Simulation summary

According to PET-OMAD-S (machine-learned potential), Re substituting for Mo in Nb7Mo (I4/mmm) (1 in 4) has an energy of substitution of -0.48 eV.
According to PBEsol, the (001) surface of Pd5Al2 (C2/c) (3.6 Å film) (remark: doubtful) has a density of states within about 0.2 eV of the Fermi energy of 0.386 states/eV per atom.
At the r2SCAN level, V_O⁰ (4-fold site) in CsFeMo2O8 (P-3) (periodic cell with 36 atoms) (remark: not the ground state; doubtful) shows a total magnetization of the cell of 13 Bohr magnetons.
According to SevenNet-0 (machine-learned potential), CrMn2Ga (P4/mmm) (remark: doubtful: it relaxed to a cell whose proportions differ from the given one's by over 8%) has an incompressibility of 226 GPa.
According to r2SCAN, Ca2Pd3Sb2 (C2/m) has a shortest nearest-neighbor distance of 2.708 angstrom.
At the MACE-MPA-0+D3(BJ) (machine-learned potential) level, TaSbO5 (Pmc21) (remark: doubtful) shows a Debye temperature from elastic wave velocities of 485.1 K.
At the r2SCAN level, Vac_Zr⁰ in a sheet of ZrVTe4 (periodic cell with 36 atoms) shows a vertical distance between the top and bottom atoms of 3.631 angstrom, a mean outward displacement of first-shell atoms from the defect site of -0.187 angstrom and a largest displacement of a host atom of 0.430 angstrom.
At the SevenNet-0 (machine-learned potential) level, WVO4 (Pmn21) (remark: doubtful: it relaxed to a cell whose proportions differ from the given one's by over 8%; without LO-TO splitting) shows a top zone-centre optical mode of 678 1/cm.
According to PBEsol, ScPb2BiO6 (010) (P21/c) (film thickness 11.7 Å) has a surface energy of 0.91 J m-2.
At the r2SCAN level, Pt_Pb in rock salt PbTe (Fm-3m) (site fraction 1/16) shows a calculated E_LUMO − E_HOMO of 0.000 eV.
At the r2SCAN level, the (010) surface of Sc7Ge2Te2 (Imm2) (13.7 Å film) shows a calculated bandgap energy of 0.00 eV.
At the LDA level, a free-standing 2D crystal of TaS2 shows a density of states within about 0.4 eV of the Fermi energy of 0.449 states/eV per atom.
At the HISS level, ZrTiSn (100) (I4/mmm) (film thickness 5.9 Å) (remark: doubtful) shows a largest atomic spin magnetic moment of 1.749 Bohr magnetons.
At the r2SCAN+D4 level, Cd3Zn2SSe4 (R3m) shows a hole conductivity effective mass (directional harmonic mean) of 0.345 m_0.
At the vdW-DF3-opt1 level, VMo4Ge3 (I4/mcm) (remark: doubtful: it includes the strain energy of another functional's geometry) shows an E_form of -0.21 eV atom⁻¹.
At the PBEsol level, V_Mo⁰ (next to 8 Mo) in NbMo3 (P4/mmm) (periodic cell with 32 atoms) shows a density of states within about 0.4 eV of the Fermi energy of 0.688 states/eV per atom.